DFT results

r2SCAN with HSE06 band edges run on KPt2S3 [#166], O_S finished: number of singly occupied orbitals in the 0 charge state = 0.00, number of singly occupied orbitals in the -1 charge state = 1
r2SCAN with HSE06 band edges run on cubic BAs [F-43m], N on As's site finished: number of singly occupied orbitals in the 0 charge state = 0.00, number of singly occupied orbitals in the -1 charge state = 1